First-principles data

single B adatom on the Mo(100) surface
functional: PBEsol
remark: not checked against measurements
adsorption energy referenced to the isolated gas-phase atom (negative if bound): -8.119 eV

α-cristobalite SiO2(101) with 4.9 NH2 per nm², etch step (*O)3Si(OH) + H2O(g) → (*O)2Si(OH)2 + *OH (H2O breaking the Si-O back bond, with a neighbouring group of the surface as the proton's relay), 1.63 nm² cell
functional: r2SCAN+rVV10
remark: the surface is metastable, as it has a lower form
highest occupied level of the slab relative to the vacuum level before reaction: -6.13 eV
pre-reaction lowest unoccupied energy level of the slab with respect to vacuum: -0.62 eV
change in the slab's outward dipole per simulation cell from the unreacted surface to the products before desorption: -0.01 e Å

initially bare Si(111), with adatoms and rest atoms (2×2), then modified (added H: 2.6 per nm²), recoil ejection of SiH from the surface, SiH recoiling as a unit along the outward normal, bound to the surface by 3 Si–Si bonds, its Si initially 2.86 Å below the uppermost atom, 1.54 nm² supercell at 0 K
functional: r2SCAN molecular dynamics
remark: this method missed its lab check on differences between elements' cohesive energies
recoil ejection threshold: 8.70 eV
recoil-threshold to frozen-atom-removal energy ratio: 1.24

ZB GaAs, N_i, in the lowest-energy configuration along its migration path
functional: PBEsol
remark: the same calculation in r2SCAN missed its lab check
relaxation volume ΔV_rel of the -1 charge state, Fermi energy at the valence band edge: 9.9 Å³
relaxation volume at charge -1, Fermi level at the bottom of the conduction band: -7.3 Å³

HfO2 (space group Pca21, no. 29), C_O–Si_Hf pair, q = -1, S = 1/2, 4-fold coordinated O site with a mean Hf–O distance of 2.18 Å, approximate C1 symmetry
functional: r2SCAN on HSE06 geometries
remark: this charge is never the stable one; the electron may be partly the host's own
sum of C atomic spin populations: 0.70 electrons
sum of Hf atomic spin populations: 0.10 electrons
sum of O atomic spin populations: 0.19 electrons
sum of Si atomic spin populations: 0.00 electrons

4H-SiC (space group P63mc, no. 186), P_Si–Ti_Si pair, 4H polytype, charge +1, on the Si site with 4 C at 1.88 to 1.89 Å, atom: Ti with 4 C at 1.99 to 2.05 Å, part of the defect
functional: r2SCAN
Ti Bader charge q (ground state): 1.77 e

a bilayer of SnSSe (S-Sn-Se from the bottom) on ZrS2 in AbC AcB stacking, sites lettered from the bottom, anions in capitals, strained to a common lattice
functional: rev-vdW-DF2
remark: not checked against measurements
VB edge position relative to E_vac on the upper side: -6.017 eV
energy of the conduction band bottom with the top-side vacuum level set to zero: -5.260 eV

AlN(10-10), with one NH2 on each top Al and one H on each top N, band of the scissor of NH2 bonded to Hf (mixed with the scissor of NH2 bonded to Al; 3 modes per cell) at the reacting site before the step N-H* + N-Hf(NH2)3* → (N)2Hf(NH2)2* + NH3 (earlier: HfCl4 binds at N-H and loses Cl as HCl, then NH3 replaces the grafted group's Cl with NH2, releasing HCl (three times)), 0.9 nm² cell
functional: r2SCAN+rVV10
harmonic frequency ω of the band's lowest-frequency mode: 1535 cm⁻¹
ν̃_harm of the band's highest-wavenumber component: 1562 cm⁻¹

Langmuir–Hinshelwood step H2O* + Cl* → HCl* + OH* on the (0001) surface of Ru precovered with 5.9 Cl per nm², A = 1.02 nm²
functional: r2SCAN+rVV10//rev-vdW-DF2
remark: the same calculation in rev-vdW-DF2 missed its lab check on clean surfaces' barriers
activation barrier with respect to the separately adsorbed reactants: 1.53 eV
reverse activation barrier from the separately adsorbed products: 0.23 eV

HfSiO4 (space group I41/amd, no. 141), Bi_Si
functional: r2SCAN
r_min(Bi–O), charge state q = -2: 2.14 angstrom
bismuth displacement from the lattice site in the -2 charge state: 0.81 angstrom
r_min(Bi–O), charge state q = -3: 2.18 angstrom
bismuth displacement from the lattice site in the -3 charge state: 0.81 angstrom
r_min(Bi–O), charge state q = -4: 2.28 angstrom
bismuth displacement from the lattice site in the -4 charge state: 0.85 angstrom

amorphous Ga-Zn-O with Ga:Zn = 1:2, Ga atom (bonded to 5 O; 3.55 Å from the defect) at an O vacancy holding one H (charge -1; as H on metal; the missing O was bonded to 1 Ga and 2 Zn; nearest metals Zn at 1.3 Å, Zn at 2.0 Å, Ga at 2.7 Å, Ga at 3.2 Å and Ga at 3.4 Å)
functional: r2SCAN
remark: such values missed their lab check; a learned potential made the glass; metals trap two of the electrons, and in HSE06 such forms are almost never as stable as charge +1
⁷¹Ga quadrupole coupling constant (C_Q): 8.0 MHz
quadrupole asymmetry parameter η: 0.80

bare α-Al2O3(0001), surface O atom (bonded to 3 Al, and to S of the adsorbate; 0.1 Å below the adsorbate-free surface's top heavy atom) beside adsorbed atomic S, coverage 0.73 per nm²
functional: r2SCAN+rVV10
min. O-Al bond distance: 1.84 angstrom
distance from O to its farthest bonded Al neighbor: 2.01 angstrom
bond length between surface O and adsorbate S: 1.81 angstrom

corundum-type Ga2O3, P_O, charge state +5, P relaxed off-center, resembling an interstitial–vacancy pair
functional: r2SCAN
distance r(P–O) to the 2 nearest O atoms adjacent to P or to its site before relaxation: 1.54 angstrom
k_stretch(P–O) for the 2 nearest O neighbouring P or its starting site: 34.8 eV/Å²
distance r(P–Ga) to the 2 nearest Ga atoms adjacent to P or to its site before relaxation: 2.91 angstrom
k_stretch(P–Ga) for the 2 nearest Ga neighbouring P or its starting site: 2.6 eV/Å²
distance r(P–Ga) to the 3rd–4th nearest Ga (counting atoms neighbouring P or its initial position): 3.07 angstrom
P–Ga bond-stretching force constant (3rd to 4th closest Ga atoms among the neighbours of P and of its original site): 1.4 eV/Å²

beta-Si3N4 (space group P63/m, no. 176), B_Si–Ti_Si pair, lowest-energy structure taken separately for each charge
functional: HSE06
remark: not checked against measurements
ΔE_f (q = -1, E_F = E_VBM) at a hydrostatic volume change ΔV/V_0 = -1.5%: -15 meV
ΔE_f (q = -1, E_F = E_VBM) at a hydrostatic volume change ΔV/V_0 = +1.5%: 8 meV
strain-induced shift in formation energy under -2% in-plane biaxial strain on (001), q = -1, E_F = E_VBM: -171 meV
strain-induced shift in formation energy under +2% in-plane biaxial strain on (001), q = -1, E_F = E_VBM: 55 meV
ΔE_form (-1% strain, uniaxial stress ∥ [100], q = -1, E_F at VBM, most stable orientation): -47 meV
ΔE_form (+1% strain, uniaxial stress ∥ [100], q = -1, E_F at VBM, most stable orientation): -34 meV

CuAl2 (space group I4/mcm, no. 140), unsupported 3.11-nm-thick nanosheet with (110) faces, made, atomic layers: 29, termination: Al on both faces, as-cut spacing to next Al layer: 1.35 Å, adsorbate: ordered O on top face, coverage: 4.9 atoms/nm²
functional: r2SCAN
remark: not checked against measurements
oxygen adsorption energy ΔE_ads per adatom (referenced to ½ O2, negative if favorable, without zero-point correction): -4.38 eV

Hf0.5Zr0.5O2 + 3.12 at.% Ba (cation basis), orthorhombic Pbca, antipolar, with 1.56% of O sites empty to balance the dopant charge, epitaxial constraint: polar phase (001), biaxial strain +3%, orientation of lowest energy for this phase, 1 SQS, Zr16Hf15BaO63
functional: LDA
remark: not checked against measurements
smallest pseudocubic lattice constant: 4.857 angstrom
pseudocubic lattice parameter b_pc, with a_pc ≤ b_pc ≤ c_pc: 5.149 angstrom
length of the longest pseudocubic cell edge: 5.374 angstrom

amorphous In-Ga-Zn-O (In:Ga:Zn = 1:2:1), Zn atom (bonded to 5 O; 3.23 Å from the defect) at an O vacancy (charge 0; the missing O was bonded to 1 In, 1 Ga and 1 Zn; nearest metals Ga at 1.6 Å, Zn at 1.8 Å, In at 2.5 Å, Zn at 3.2 Å and Ga at 3.3 Å)
functional: HSE06 on r2SCAN geometries
remark: such values missed their lab check; a learned potential made the glass
⁶⁷Zn NQCC (C_Q): 21.7 MHz

amorphous In-Ga-Zn-O (In:Ga:Zn = 3:1:1), In atom (neighbours O at 2.11, 2.15, 2.18, 2.21 and 2.36 Å; H at 1.84 Å; nearest metal Ga at 3.14 Å; 1.84 Å from the defect) at an O vacancy with one H 3.6 Å away (charge -1; as H on metal; the missing O was bonded to 3 In; the metals nearest to the vacant site are Ga at 1.7 Å, In at 1.7 Å, In at 2.3 Å, In at 3.1 Å and In at 3.1 Å)
functional: r2SCAN
remark: not checked against measurements; a learned potential made the glass; it may ionize in a larger cell; metals trap two of the electrons, and in HSE06 such forms are almost never as stable as charge +1; without the cell's charged background, about 0.2 eV higher per unit of positive charge; with the core hole its sign may differ
initial-state contribution to the In 1s binding energy shift from the average over In atoms in the defect-free film: 0.08 eV
In 1s binding energy shift in the initial-state approximation, relative to the same atom without the defect: 0.29 eV

elementary step SiH2I2* → SiHI2* + H* on the Cl-precovered (6.3 per nm²) Si-terminated PtSi(011) surface, axes b < a < c, A = 1.58 nm²
functional: rev-vdW-DF2
remark: the surface itself rearranges
breaking Si-H bond distance at the TS: 1.77 angstrom
ν_imag of the transition state (magnitude, slab frozen): 34 cm⁻¹
net adsorbate charge at the transition state from Bader analysis: 0.33 e
ZPE difference between transition state and initial state: -0.06 eV

interstitial hydrogen in amorphous indium germanium oxide (In:Ge = 5:1)
functional: r2SCAN
remark: a learned potential made the glass; not checked against measurements; only 5 of 18 sites gave a value; in r2SCAN it would probably ionise first at some sites
SD over sites of the lowest one-hop barrier from H on a metal to a hydroxyl, charge state -1: 0.24 eV

monoclinic ZrO2 (space group P21/c), Os on Zr's site, charge +3, spin 1/2, about C1 symmetry, nucleus: O with 1 Os at 1.94 Å and 3 Zr at 2.25 to 2.41 Å, 1.94 Å from the atom with the most spin
functional: DD-PBE0 on HSE06 geometries
Fermi contact hyperfine coupling a_iso of ¹⁷O: -3.18 MHz
anisotropic part b of the ¹⁷O hyperfine interaction (A∥ = a_iso + 2b): -10.2 MHz
¹⁷O quadrupole coupling constant: -6.27 MHz
spin density integrated over the atom's Voronoi cell: 0.050 electrons

cyclo-CH2CHCHCHCHCHCHCH adsorbed on Rh(100)
functional: rev-vdW-DF2
nearest surface Rh distance from adsorbate C: 2.11 angstrom
max. C-C bond length (adsorbate): 1.52 angstrom

rutile SnO2, Cr_Sn, overall spin moment 2 μB when the defect charge is 0, 3 μB when it is -1
functional: r2SCAN
remark: such energies were too low in their lab check
vertical optical ionization energy, electron to the conduction band, initial charge state -1: 1.22 eV
vertical emission energy for radiative hole capture at charge state -1: 0.55 eV

interstitial hydrogen in amorphous indium zinc oxide (In:Zn = 2:1), number of atoms: 168, sample index: 3, Fermi level: CBM, reference: ½H2
functional: HSE06 (relaxed in HSE06)
remark: a learned potential made the glass; the activation energy is too high, to judge by measurements
formation energy of the most stable site plus percolation barrier for migration, charge +1: -0.24 eV

bixbyite In2O3, F_O–V_In pair, In site with O coordination number 6 and average bond distance 2.19 Å, supercell moment 2 μB for charge +2, 1 μB for charge +1
functional: HISS + one-dimensional multiphonon theory with HSE06 coupling
remark: the same atoms are lower as another defect; other routes probably dominate; such values missed their lab check badly, and real capture can be far faster
electron-capture cross section of the +2 charge state at 300 K, direct multiphonon process: 3.7e-17 cm²